Computed values

TbErCu2O4 [P-3m1] by HSE06 (remark: 4f levels left out) -> computed minimum direct band gap 4.04 eV
LaMoBO6 [P21/c] by r2SCAN -> bulk-to-shear modulus ratio 2.75, longitudinal elastic wave velocity (vl) 5.57 km s⁻¹, vt 2.76 km s⁻¹, average sound velocity 3.10 km s⁻¹, Debye temp. 393 K, minimum lattice thermal conductivity κ_min 1.1 W m⁻¹ K⁻¹
tetragonal Mg3GeTe4 [I-42m, #121] by r²SCAN+rVV10 -> in-plane (ab) electron effective mass 0.36 m₀, conduction-band effective mass along c 1.9 m₀
Nb6PtGe [Pm-3] by r2SCAN -> ⟨V_Bader⟩(Nb) 15.9 Å³, ⟨V_Bader⟩(Pt) 22.8 Å³, ⟨V_Bader⟩(Ge) 19.5 Å³